Simulation summary

According to r2SCAN+rVV10, MoF6 on fluorinated rutile TiO2(110) (5.2 terminal F and 5.2 bridging F per nm²) (coverage 0.87 per nm², intact) (remark: the surface is metastable, as it has a lower form) has a shortest nonbonded distance from adsorbate Mo to surface F of 3.48 Å and a largest change in Mo-F bond length on adsorption of 0.005 Å.